First-principles data

With derived from HSE06, and from the Bethe-Salpeter equation (on r²SCAN's bands, from G0W0's gap), with any spin-orbit correction, we obtain for calcium-ferrite-type CaGa2O4 an optical gap (first bright exciton, SOC-corrected) of 5.60 eV.

With derived from HSE06, and from the Bethe-Salpeter equation (on r²SCAN's bands, from G0W0's gap), with any spin-orbit correction, we obtain for SrSnGeO5 in C2/c an optical gap (first bright exciton, SOC-corrected) of 5.19 eV.